{"formula": "Sc2NbSi2", "sg": "P4/mbm", "case": "(100) surface, 13.7 Å film", "xc": "GGA-PBEsol", "work function [eV]": 3.64}